compound  symmetry  method  result
La3Pd2Pt7  R-3m  DFT-r2SCAN  resistivity times mean free path along worst axis 28.9 ×10⁻¹⁶ Ω m²
rhombohedral CPtTi2  R-3m, #166  DFT-r2SCAN  resistivity times mean free path along worst axis 37.0 ×10⁻¹⁶ Ω m²
rhombohedral Co6Nb2Ta5  R-3m, #166  DFT-r2SCAN  resistivity times mean free path along worst axis 21.8 ×10⁻¹⁶ Ω m²
monoclinic Ag2Pd3Y2  C2/m, #12  DFT-r2SCAN  resistivity times mean free path along worst axis 20.2 ×10⁻¹⁶ Ω m²
Cr5FeRh6  Immm  DFT-r2SCAN  resistivity times mean free path along worst axis 11.6 ×10⁻¹⁶ Ω m²
monoclinic B4CuLa2Ni4  C2/m, #12  DFT-r2SCAN  resistivity times mean free path along worst axis 34.5 ×10⁻¹⁶ Ω m²
monoclinic Fe3P4Pd  Pm, #6  DFT-r2SCAN  resistivity times mean free path along worst axis 64.6 ×10⁻¹⁶ Ω m²; spin polarisation of current 32 %
tetragonal GaNbTi2  P4/mmm, #123  DFT-r2SCAN  resistivity times mean free path along worst axis 13.1 ×10⁻¹⁶ Ω m²
tetragonal Hf2MnPd9  P4/mmm, #123  DFT-r2SCAN  resistivity times mean free path along worst axis 35.1 ×10⁻¹⁶ Ω m²; spin polarisation of current 10 %
hexagonal Ca2In12Pd7  P-6, #174  DFT-r2SCAN  resistivity times mean free path along worst axis 37.7 ×10⁻¹⁶ Ω m²
tetragonal CoFeMn6  P4/mmm, #123  DFT-r2SCAN  resistivity times mean free path along worst axis 30.2 ×10⁻¹⁶ Ω m²; spin polarisation of current -25 %
orthorhombic Ga8Rh3Tb3  Immm, #71  DFT-r2SCAN  resistivity times mean free path along worst axis 30.3 ×10⁻¹⁶ Ω m²
Mg4In3Sn2  P-1  DFT-r2SCAN  resistivity times mean free path along worst axis 14.7 ×10⁻¹⁶ Ω m²
tetragonal BiIr4La2Sb3  P-4m2, #115  DFT-r2SCAN  resistivity times mean free path along worst axis 28.4 ×10⁻¹⁶ Ω m²; spin polarisation of current 16 %
tetragonal Be3Pd2Rh  P4/mmm, #123  DFT-r2SCAN  resistivity times mean free path along worst axis 15.8 ×10⁻¹⁶ Ω m²
UCuSn  P63/mmc  DFT-r2SCAN  resistivity times mean free path along worst axis 83.9 ×10⁻¹⁶ Ω m²
AgRhO3  R-3  DFT-r2SCAN  resistivity times mean free path along worst axis 58.2 ×10⁻¹⁶ Ω m²
orthorhombic PdRu5Ta6  Immm, #71  DFT-r2SCAN  resistivity times mean free path along worst axis 11.0 ×10⁻¹⁶ Ω m²
hexagonal In6LaPd4  P-6m2, #187  DFT-r2SCAN  resistivity times mean free path along worst axis 22.1 ×10⁻¹⁶ Ω m²
Ca3Rh2H  C2/c  DFT-r2SCAN  resistivity times mean free path along worst axis 77.8 ×10⁻¹⁶ Ω m²
Ac2Al3Si  Pmm2  DFT-r2SCAN  resistivity times mean free path along worst axis 33.7 ×10⁻¹⁶ Ω m²
trigonal Ir8MgSc3  P3m1, #156  DFT-r2SCAN  resistivity times mean free path along worst axis 31.5 ×10⁻¹⁶ Ω m²
triclinic Ir4PtRh7  P-1, #2  DFT-r2SCAN  resistivity times mean free path along worst axis 7.42 ×10⁻¹⁶ Ω m²
Sc6Pd5Ge  Immm  DFT-r2SCAN  resistivity times mean free path along worst axis 14.8 ×10⁻¹⁶ Ω m²